## elementary step cyclo[C(CH3)CH2CH2CH2CH]* → cyclo[C(CH3)CH2CH2CHCH]* + H* on the Ru(0001) surface
RPBE//rev-vdW-DF2 results
remark: not checked against measurements
surface reaction energy ΔE, each adsorbate in its own cell: -0.30 eV